{"formula": "diamond NV⁻ center under an applied strain of (+2, +2, −1)%", "xc": "VASP (PBE)", "zero-field splitting D [MHz]": 2620, "ZFS parameter E [MHz]": 0.309, "¹³C Fermi contact term at C1 [MHz]": 86.9, "¹³C anisotropic hyperfine parameter b (C1 site) [MHz]": 26.3}
{"formula": "lithium-doped CuGaSe2 with a dopant concentration of 10^18.5 cm⁻³, annealed at 350 °C after growth at 350 °C, an anion share of 1, a copper share of 0.76 and a hydrogen partial pressure of 10^−2 bar", "xc": "Our DFT code (r²SCAN)", "acceptor level E_A [eV]": 0.0408, "log₁₀ of the concentration of compensating charges in cm⁻³": 17.3}